First-principles data

When Fe_Ga in indium gallium zinc oxide (ZnInGaO4) (R3m) (ordered structural model, 1×10²⁰ neutral defects per cm³, each with 5 unpaired electrons, at 300 K within the RTA) is calculated with PBEsol (partly with r²SCAN force constants) + T-matrix and Boltzmann transport (remark: the same calculation in r2SCAN missed its lab check; leaves out scattering by the defect's spin or reorientation; the real, disordered material conducts heat much less well), the phonon mean free path ℓ at which the normalised accumulated κ is 50% is 150 nm.